First-principles data

At the optB88-vdW//rev-vdW-DF2 level, the reaction Pt(CH3)2(cod)(g) → Pt(s) + 11/2 C(s) + 9/2 CH4(g) (cod: 1,5-cyclooctadiene) (remark: this method missed its lab check, putting depositions too far uphill) shows a reaction energy (electronic) of -4.57 eV, a reaction free energy at 200 °C with each gas at 1 bar of -7.03 eV, a reaction free energy at 300 °C with each gas at 1 bar of -7.49 eV and a reaction free energy at 400 °C with each gas at 1 bar of -7.93 eV. According to rev-vdW-DF2, the reaction 11/3 Ni2Al3(s) + Ni(acac)2(g) → 4/3 Al2O3(s) + 25/3 NiAl(s) + 13/2 C(s) + 7/2 CH4(g) (acac: acetylacetonate) (remark: this method missed its lab check, putting depositions too far uphill) has a reaction energy (electronic) of -15.95 eV, a reaction free energy at 200 °C with each gas at 1 bar of -17.18 eV, a reaction free energy at 300 °C with each gas at 1 bar of -17.38 eV and a reaction free energy at 400 °C with each gas at 1 bar of -17.56 eV.